Computed values

Task: estimate the r2SCAN+rVV10 result for the etch step (*Si)3SiBr + H2O(g) → (*Si)2SiBr(OH) + *SiH (H2O breaking the Si-Si back bond) on (111)-oriented silicon in which every top surface atom carries one Br atom (periodic slab with a lateral area of 1.15 nm²).
Answer: transition-state shift in the cell's outward dipole moment, referenced to the surface before the step 0.09 e Å, Hirshfeld (stockholder) charge of the reacting oxygen atom in the activated complex -0.17 e, Hirshfeld (stockholder) charge of the reacting hydrogen atom in the activated complex 0.03 e and μ⊥(products adsorbed) − μ⊥(initial surface) per cell, positive toward the vacuum 0.09 e Å